Computed values

Q: What does DFT-r2SCAN give for an O atom (bonded to 2 In and 1 Ga; to 2 In, 1 Ga and 1 Zn without the defect; 3.21 Å from the defect) at an O vacancy holding one H (charge -1; as H on metal; the missing O was bonded to 1 In and 3 Zn; nearest metals Zn at 1.7 Å, In at 2.0 Å, Zn at 2.3 Å, Zn at 3.1 Å and Zn at 3.2 Å) in low-density amorphous InGaZnO4 (4.75 g/cm³) (remark: not checked against measurements; a learned potential made the glass; it may ionize in a larger cell; metals trap two of the electrons, and in HSE06 such forms are almost never as stable as charge +1; without the cell's charged background, about 0.2 eV higher per unit of positive charge; with the core hole its sign may differ)?
A: The O 1s binding energy shift in the initial-state approximation, relative to the O mean in the pristine film is 0.12 eV and the initial-state contribution to the O 1s binding energy shift, referenced to the same atom with no defect present is -0.01 eV.

Q: What does DFT-r2SCAN give for an O atom (bonded to 1 Ga and 3 Zn; 3.41 Å from the defect) at an O vacancy (charge 0; the missing O was bonded to 1 Ga and 3 Zn; nearest metals Zn at 1.4 Å, Zn at 1.6 Å, Zn at 2.0 Å, Ga at 2.5 Å and Zn at 2.9 Å) in amorphous In-Ga-Zn oxide (In:Ga:Zn = 1:3:6) (remark: not checked against measurements; a learned potential made the glass; with the core hole its sign may differ)?
A: The O 1s binding energy shift in the initial-state approximation, relative to the O mean in the pristine film is -0.01 eV and the initial-state contribution to the O 1s binding energy shift, referenced to the same atom with no defect present is -0.03 eV.

Q: What does DFT-r2SCAN give for an O atom (bonded to 2 In and 2 Zn; 3.15 Å from the defect) at interstitial H (charge -1; as H on metal; nearest metals Zn at 1.6 Å, Zn at 1.7 Å, In at 2.6 Å, In at 2.7 Å and In at 3.5 Å) in amorphous In-Ga-Zn oxide (In:Ga:Zn = 3:1:1) (remark: not checked against measurements; a learned potential made the glass; usually not the lowest form at this charge; includes a lasting rearrangement of the glass; without the cell's charged background, about 0.2 eV higher per unit of positive charge; with the core hole its sign may differ)?
A: The O 1s binding energy shift in the initial-state approximation, relative to the O mean in the pristine film is 0.26 eV and the initial-state contribution to the O 1s binding energy shift, referenced to the same atom with no defect present is 0.20 eV.

Q: What does DFT-r2SCAN give for an O atom (bonded to 2 In and 2 Ga; 2.71 Å from the defect) at an O vacancy (charge 0; the missing O was bonded to 1 In and 2 Ga; nearest metals Ga at 1.2 Å, In at 1.9 Å, Ga at 2.1 Å, Ga at 3.3 Å and Zn at 3.4 Å) in amorphous In-Ga-Zn oxide (In:Ga:Zn = 2:1:2) (remark: not checked against measurements; a learned potential made the glass; it may ionize in a larger cell; with the core hole its sign may differ)?
A: The O 1s binding energy shift in the initial-state approximation, relative to the O mean in the pristine film is 0.34 eV and the initial-state contribution to the O 1s binding energy shift, referenced to the same atom with no defect present is 0.23 eV.

Q: What does DFT-r2SCAN give for an O atom (bonded to 4 In; 2.31 Å from the defect) at interstitial H (charge +1; as a hydroxyl; nearest metals In at 2.5 Å, In at 2.6 Å, In at 2.8 Å, Ga at 3.1 Å and In at 3.1 Å) in a-InGaZnO (In:Ga:Zn = 4:1:1) (remark: not checked against measurements; a learned potential made the glass; without the cell's charged background, about 0.2 eV higher per unit of positive charge; with the core hole its sign may differ)?
A: The O 1s binding energy shift in the initial-state approximation, relative to the O mean in the pristine film is 0.20 eV and the initial-state contribution to the O 1s binding energy shift, referenced to the same atom with no defect present is 0.12 eV.

Q: What does DFT-r2SCAN give for an O atom (bonded to 4 Zn; 2.98 Å from the defect) at an O vacancy holding two H (charge +2; as one H on metal and a hydroxyl; the missing O was bonded to 2 In and 2 Zn; nearest metals Zn at 1.8 Å, Zn at 2.3 Å, In at 2.5 Å, In at 2.6 Å and Zn at 2.8 Å) in amorphous InZnO_x (In/Zn = 1/3) (remark: not checked against measurements; a learned potential made the glass; without the cell's charged background, about 0.2 eV higher per unit of positive charge; with the core hole its sign may differ)?
A: The O 1s binding energy shift in the initial-state approximation, relative to the O mean in the pristine film is -0.41 eV and the initial-state contribution to the O 1s binding energy shift, referenced to the same atom with no defect present is 0.16 eV.

Q: What does DFT-r2SCAN give for an O atom (bonded to 3 Ga; 2.90 Å from the defect) at an O vacancy (charge 0; the missing O was bonded to 2 Ga and 2 Zn; nearest metals Ga at 1.4 Å, Ga at 1.6 Å, Zn at 2.1 Å, Zn at 2.6 Å and Ga at 3.4 Å) in amorphous GaZnO_x (Ga/Zn = 2/1) (remark: not checked against measurements; a learned potential made the glass; with the core hole its sign may differ)?
A: The O 1s binding energy shift in the initial-state approximation, relative to the O mean in the pristine film is 0.18 eV and the initial-state contribution to the O 1s binding energy shift, referenced to the same atom with no defect present is -0.26 eV.

Q: What does DFT-r2SCAN give for an O atom (bonded to 1 In, 1 Ga and 1 Zn; 2.79 Å from the defect) at an O vacancy (charge 0; the missing O was bonded to 2 Ga and 1 Zn; nearest metals Ga at 1.4 Å, Ga at 1.5 Å, Zn at 2.1 Å, Ga at 2.8 Å and Ga at 3.7 Å) in a-InGaZnO (In:Ga:Zn = 2:1:1) (remark: not checked against measurements; a learned potential made the glass; with the core hole its sign may differ)?
A: The O 1s binding energy shift in the initial-state approximation, relative to the O mean in the pristine film is 0.38 eV and the initial-state contribution to the O 1s binding energy shift, referenced to the same atom with no defect present is -0.01 eV.

Q: What does DFT-r2SCAN give for an O atom (bonded to 2 In and 1 Ga; 3.87 Å from the defect) at an O vacancy (charge 0; the missing O was bonded to 1 In and 2 Ga; nearest metals Ga at 1.6 Å, Ga at 1.8 Å, In at 2.2 Å, Ga at 3.2 Å and Ga at 3.5 Å) in amorphous InGaO_x (In/Ga = 1/2) (remark: not checked against measurements; a learned potential made the glass; with the core hole its sign may differ)?
A: The O 1s binding energy shift in the initial-state approximation, relative to the O mean in the pristine film is -0.15 eV and the initial-state contribution to the O 1s binding energy shift, referenced to the same atom with no defect present is -0.43 eV.

Q: What does DFT-r2SCAN give for an O atom (bonded to 2 In and 1 Ga; 3.02 Å from the defect) at an O vacancy holding one H (charge -1; as H on metal; the missing O was bonded to 2 In and 1 Ga; nearest metals Ga at 1.7 Å, In at 2.3 Å, In at 2.4 Å, Ga at 3.1 Å and In at 3.2 Å) in amorphous InGaO_x (In/Ga = 1/1) (remark: not checked against measurements; a learned potential made the glass; metals trap two of the electrons, and in HSE06 such forms are almost never as stable as charge +1; without the cell's charged background, about 0.2 eV higher per unit of positive charge; with the core hole its sign may differ)?
A: The O 1s binding energy shift in the initial-state approximation, relative to the O mean in the pristine film is 0.05 eV and the initial-state contribution to the O 1s binding energy shift, referenced to the same atom with no defect present is 0.05 eV.

Q: What does DFT-r2SCAN give for an O atom (bonded to 2 In and 1 Zn; to 2 In and 2 Zn without the defect; 3.71 Å from the defect) at interstitial H (charge +1; as a hydroxyl; nearest metals Zn at 2.5 Å, Zn at 2.6 Å, In at 2.6 Å, In at 2.6 Å and In at 2.8 Å) in a-InGaZnO (In:Ga:Zn = 5:1:6) (remark: not checked against measurements; a learned potential made the glass; without the cell's charged background, about 0.2 eV higher per unit of positive charge; with the core hole its sign may differ)?
A: The O 1s binding energy shift in the initial-state approximation, relative to the O mean in the pristine film is -0.43 eV and the initial-state contribution to the O 1s binding energy shift, referenced to the same atom with no defect present is -0.05 eV.

Task: estimate the DFT-r2SCAN result for an O atom (bonded to 3 In; 3.13 Å from the defect) at an O vacancy holding one H (charge +1; as H on metal; the missing O was bonded to 4 In; nearest metals In at 1.8 Å, In at 2.6 Å, In at 2.6 Å, In at 3.6 Å and In at 3.6 Å) in amorphous form of In2O3 (remark: not checked against measurements; a learned potential made the glass; includes a lasting rearrangement of the glass; without the cell's charged background, about 0.2 eV higher per unit of positive charge; with the core hole its sign may differ).
Answer: O 1s binding energy shift in the initial-state approximation, relative to the O mean in the pristine film -0.27 eV and initial-state contribution to the O 1s binding energy shift, referenced to the same atom with no defect present -0.05 eV